Relaxed structures from a DFT study of P on N's site in YAl3N4 (Cm)

They can include metastable forms and reference structures, such as a clean host or a free molecule. Learned potentials proposed many of the starting structures, and made any amorphous part.

A periodic cell (Al27N35PY9, charge +1, atomic moments summing to 0.5 μB), relaxed in r2SCAN with forces of up to 0.30 eV/Å left:
72
Lattice="0 -9.8123 0 9.1326 0 5.0285 -8.6343 -4.9061 5.0669" pbc="T T T"
N 0.082 -8.144 1.343
N 0.082 -1.671 1.342
N 0.156 -4.908 1.404
Al 1.868 -4.906 2.127
Al 1.726 -7.95 2.175
Al 1.727 -1.862 2.173
Al -1.356 -8.16 2.511
Al -1.36 -4.908 2.481
Al -1.356 -1.655 2.51
N 4.764 -4.908 3.431
N -1.222 -9.813 3.455
N 4.887 -8.12 3.54
N -1.285 -6.521 3.504
N -1.286 -3.293 3.501
N 4.889 -1.696 3.539
N -4.606 -9.813 3.94
N -4.605 -6.568 3.865
N -4.602 -3.244 3.865
N 1.211 -8.125 3.996
N 1.272 -4.906 3.997
N 1.21 -1.687 3.995
Al -5.519 -4.906 4.119
Al -5.481 -11.447 4.438
Al -5.481 -8.181 4.438
Al 0.375 -9.813 4.475
Al 0.345 -6.521 4.507
Al 6.368 -4.907 4.467
Al 0.345 -3.293 4.505
Al 6.426 -8.06 4.579
Al 6.428 -1.755 4.579
Y 3.219 -1.623 4.95
Y 3.22 -8.198 4.951
Y 3.239 -4.912 5.032
Y -8.561 -11.398 5.06
Y -2.704 -9.815 5.066
Y -8.56 -8.23 5.06
Y -8.537 -4.907 5.093
Y -2.775 -6.415 5.178
Y -2.769 -3.402 5.178
N 3.38 -9.818 6.328
N 3.405 -6.591 6.321
N -4.072 -4.904 6.271
N 3.405 -3.231 6.322
N -2.552 -11.498 6.388
N -2.552 -8.132 6.387
N 0.109 -9.814 6.503
N 6.081 -8.188 6.506
N 0.145 -6.597 6.504
P -5.769 -4.906 6.475
N 6.042 -4.907 6.466
N 0.145 -3.22 6.502
N 6.084 -1.626 6.507
N -5.807 -11.397 6.565
N -5.806 -8.228 6.565
Al -0.839 -11.433 7.133
Al 5.08 -9.814 7.101
Al -0.84 -8.195 7.133
Al 5.113 -6.578 7.076
Al 5.114 -3.237 7.077
Al -0.435 -4.909 7.178
Al 1.919 -6.625 7.411
Al 1.919 -3.192 7.411
Al -4.005 -11.451 7.534
Al 1.907 -9.816 7.455
Al -4.005 -8.179 7.534
Al -3.323 -4.907 7.952
N 1.873 -4.909 8.258
N 2.039 -11.437 8.456
N 2.04 -8.195 8.455
N -1.452 -4.908 8.88
N -1.337 -11.409 9.012
N -1.337 -8.219 9.013

A periodic cell (Al27N35PY9, charge -1, atomic moments summing to 0.5 μB), relaxed in r2SCAN with forces of up to 0.16 eV/Å left:
72
Lattice="0 -9.8123 0 9.1326 0 5.0285 -8.6343 -4.9061 5.0669" pbc="T T T"
Y 0.177 -9.809 0.103
N 0.056 -8.11 1.391
N 0.091 -4.888 1.405
N 0.042 -1.697 1.394
Al 1.812 -4.91 2.12
Al 1.715 -7.909 2.218
Al 1.694 -1.846 2.205
Al -1.383 -8.175 2.53
Al -1.383 -4.902 2.521
Al -1.414 -1.66 2.52
Al 4.506 -6.562 2.586
N -1.266 -9.834 3.485
N 4.927 -8.22 3.541
N -1.29 -6.536 3.522
N 4.779 -4.864 3.46
N -1.322 -3.275 3.549
N 4.873 -1.687 3.524
N -4.636 -9.809 3.943
N -4.652 -6.571 3.872
N -4.65 -3.247 3.853
N 1.145 -8.169 4.038
N 1.189 -4.893 3.996
N 1.202 -1.688 4.037
Al -5.515 -4.907 4.149
Al -5.547 -11.438 4.409
Al -5.527 -8.191 4.443
Al 0.338 -9.832 4.513
Al 6.356 -4.911 4.494
Al 6.456 -8.177 4.584
Al 0.326 -6.535 4.553
Al 0.309 -3.29 4.563
Al 6.436 -1.674 4.566
Y 3.21 -8.181 4.902
Y 3.184 -4.968 4.969
Y 3.225 -1.634 4.978
Y -8.559 -11.409 5.08
Y -2.749 -9.848 5.108
Y -8.605 -8.2 5.07
Y -2.802 -6.513 5.105
Y -2.841 -13.127 5.163
N 3.345 -9.817 6.338
N 3.367 -6.602 6.344
N 3.356 -3.275 6.308
N -5.906 -11.363 6.421
N -2.564 -8.172 6.399
N -2.343 -4.937 6.449
N -2.628 -11.475 6.48
N 0.06 -9.832 6.531
N 6.052 -8.196 6.541
P -5.724 -4.888 6.538
N 6.024 -4.915 6.504
N 6.024 -1.639 6.517
N -5.837 -8.222 6.59
N 0.138 -6.585 6.551
N 0.109 -3.253 6.552
Al 5.041 -9.807 7.108
Al 5.07 -6.585 7.072
Al 5.057 -3.262 7.063
Al -0.894 -11.467 7.188
Al -0.86 -8.186 7.153
Al -0.692 -4.925 7.216
Al 1.863 -9.822 7.443
Al 1.886 -6.602 7.439
Al 1.871 -3.246 7.417
Al -3.999 -8.177 7.564
Al -3.593 -4.939 7.757
N 1.942 -4.919 8.344
N 1.991 -11.451 8.418
N 2.002 -8.207 8.471
N -1.369 -8.206 9.032
N -1.359 -11.433 9.071
N -1.3 -4.938 9.099

A periodic cell (Al27N35PY9, charge +1, atomic moments summing to 0.8 μB), relaxed in r2SCAN with forces of up to 0.13 eV/Å left:
72
Lattice="0 -9.8123 0 9.1326 0 5.0285 -8.6343 -4.9061 5.0669" pbc="T T T"
N 0.051 -8.131 1.372
N 0.115 -4.907 1.396
N 0.055 -1.687 1.378
Al 1.827 -4.911 2.132
Al 1.696 -7.938 2.195
Al 1.7 -1.887 2.201
Al -1.4 -8.174 2.506
Al -1.378 -4.918 2.496
Al -1.399 -1.659 2.511
N -1.213 -9.824 3.449
N 4.844 -8.147 3.523
N -1.275 -6.547 3.502
N 4.724 -4.916 3.462
N -1.283 -3.29 3.508
N 4.85 -1.691 3.526
N -4.653 -6.573 3.885
N -4.657 -3.253 3.883
N -4.629 -9.819 3.978
N 1.221 -8.138 4.024
N 1.24 -4.912 4.003
N 1.221 -1.691 4.027
N 7.267 -0.009 4.01
Al -5.536 -4.916 4.118
Al -5.528 -11.443 4.474
Al 0.381 -9.82 4.5
Al -5.523 -8.193 4.471
Al 0.336 -6.529 4.55
Al 6.334 -4.913 4.489
Al 6.415 -8.146 4.566
Al 0.332 -3.3 4.553
Al 6.419 -1.682 4.569
Y 3.22 -8.202 4.995
Y 3.201 -4.916 5.05
Y 3.226 -1.637 4.995
Y -2.799 -13.119 5.113
Y -8.608 -11.42 5.065
Y -2.698 -9.819 5.071
Y -8.603 -8.209 5.065
Y -2.786 -6.519 5.104
Y -8.498 -4.91 5.124
N -2.584 -11.457 6.415
N 3.346 -9.827 6.369
N -2.581 -8.178 6.413
N 3.355 -6.585 6.357
N -2.396 -4.914 6.444
N 3.357 -3.25 6.364
N 0.081 -9.822 6.52
N 6.027 -8.196 6.533
N 0.107 -6.584 6.54
P -5.758 -4.905 6.509
N 6.01 -4.917 6.502
N 0.104 -3.248 6.542
N 6.029 -1.636 6.535
N -5.838 -11.395 6.573
N -5.836 -8.239 6.573
Al 5.045 -9.82 7.135
Al 5.072 -6.581 7.086
Al 5.077 -3.252 7.086
Al -0.873 -11.451 7.158
Al -0.872 -8.19 7.158
Al -0.721 -4.92 7.199
Al 1.852 -6.61 7.438
Al 1.85 -3.232 7.441
Al 1.859 -9.828 7.472
Al -4.032 -11.452 7.559
Al -4.028 -8.192 7.557
Al -3.602 -4.919 7.79
N 1.91 -4.922 8.323
N 2.003 -11.45 8.475
N 2.006 -8.207 8.473
N -1.388 -11.427 9.035
N -1.384 -8.214 9.036
